Calculations on SiGe (space group F-43m) doped with Cd to 1.5×10²¹ cm⁻³ (6.25% substitution of Ge) (ordered alloy, periodic array of neutral dopants, at the undoped r2SCAN lattice, no spin-orbit coupling) with HSE06 on r2SCAN geometries (remark: this method missed its lab check) yield a calculated band gap change of the undoped host at the same hole concentration in a jellium background of 0.004 eV, an optical mass of the pristine host at the same hole density with compensating jellium of 0.387 m0 and a bare plasma energy of the undoped host with the same number of holes in jellium of 3.23 eV. Calculations on InAlP$_{2}$ (P-4m2) with 1.56% Se substitution for P (3.4×10²⁰ cm⁻³) (ordered alloy, periodic array of neutral dopants, at the undoped r2SCAN lattice, no spin-orbit coupling) with LAK on r2SCAN geometries (remark: the same calculation in HSE06 missed its lab check) yield a calculated E$_{g}$(charged) − E$_{g}$(neutral) for the undoped host with as many extra electrons in jellium of 0.001 eV. Calculations on cubic diamond (Fd-3m) with 0.781% substitution of C by B (dopant density 1.4×10²¹ cm⁻³) (periodic array of neutral dopants, at the undoped r2SCAN lattice, no spin-orbit coupling) with TASK on r2SCAN geometries (remark: the same calculation in HSE06 missed its lab check) yield a calculated band gap change of the undoped host at the same hole concentration in a jellium background of 0.013 eV, an optical mass of the pristine host at the same hole density with compensating jellium of 0.443 m0 and a bare plasma energy of the undoped host with the same number of holes in jellium of 2.08 eV. Calculations on InAs (F-43m) with Hg on 6.25% of the In sites (1.1×10²¹ cm⁻³) (periodic array of neutral dopants, at the undoped r2SCAN+rVV10 lattice, no spin-orbit coupling) with TASK on r2SCAN geometries (remark: the same calculation in HSE06 missed its lab check) yield a calculated band gap change of the undoped host at the same hole concentration in a jellium background of 0.024 eV, a shift of the absorption edge to higher energy in the dopant-free host with the same number of holes in jellium of 0.595 eV, an optical mass of the pristine host at the same hole density with compensating jellium of 0.490 m0 and a bare plasma energy of the undoped host with the same number of holes in jellium of 1.77 eV.